First-principles data

At the r2SCAN level, sodium at the tantalum position (NaTa) in LiNbO3-type TaLiO₃ (remark: this charge state isn't settled) shows a nearest-neighbor Na-O distance (charge state +1) of 2.03 Å and a magnitude of the Na displacement from its lattice site for defect charge +1 of 0.49 Å.